DFT results

[r2SCAN] rhombohedral SbAs3O6 (space group R3c), (0001) surface: surface energy γ = 0.07 J/m^2
[HSE06] rhombohedral AlSiSe (space group R-3m): calculated band-gap energy = 1.76 eV